Calculated properties

Q: What does scalar-relativistic r²SCAN give for the isolated neutral H–N diatomic system (sign convention: + for a positive N end, state: lowest found)?
A: The dipole moment at a separation of 0.6 Å is -1.65 D, the dipole moment at a separation of 0.7 Å is -1.66 D, the dipole moment at a separation of 0.8 Å is -1.64 D and the dipole moment at a separation of 0.9 Å is -1.61 D.

Task: estimate the ωB97M-V without VV10//ωB97X-D3(BJ) result for gaseous Zn(CF3) (name: (trifluoromethyl)zinc).
Answer: net dipole moment 2.72 D

Task: estimate the PBE0-D3(BJ) result for gaseous [MgH2]2.
Answer: permanent electric dipole moment 0.03 D, HOMO energy level -7.40 eV, calculated H-L gap 5.72 eV, ZPE 60.9 kJ/mol, standard molar entropy at 298 K 272 J/(mol K) and harmonic vibrational frequency of the most intense IR band 1241 cm^-1

Q: What does scalar-relativistic r²SCAN give for the isolated neutral Be–Ge diatomic system (sign convention: + for a positive Ge end, state: lowest found)?
A: The dipole moment at a separation of 0.8 Å is -0.44 D, the dipole moment at a separation of 0.9 Å is -0.45 D, the dipole moment at a separation of 1 Å is -0.47 D, the dipole moment at a separation of 1.1 Å is 0.23 D, the dipole moment at a separation of 1.2 Å is -0.27 D and the dipole moment at a separation of 1.3 Å is -0.80 D.

Q: What does ωB97M-V without VV10//ωB97X-D3(BJ) give for gaseous Mo(NH2)2 (name: diamidomolybdenum)?
A: The net dipole moment is 0.90 D.

Task: estimate the ωB97M-V without VV10//ωB97X-D3(BJ) result for gaseous SiH3Et (name: ethylsilane).
Answer: net dipole moment 0.87 D

Task: estimate the PBE0-D3(BJ) result for gaseous Al(thd)3 (thd: 2,2,6,6-tetramethyl-3,5-heptanedionato).
Answer: permanent electric dipole moment 0.75 D, HOMO energy level -6.43 eV, calculated H-L gap 5.25 eV, ZPE 2233.5 kJ/mol, standard molar entropy at 298 K 1080 J/(mol K) and harmonic vibrational frequency of the most intense IR band 1576 cm^-1

Task: estimate the ωB97M-V without VV10//ωB97X-D3(BJ) result for gaseous SiH4 (name: silane).
Answer: net dipole moment 0.00 D and mean static electronic polarizability ⟨α⟩ 4.61 Å³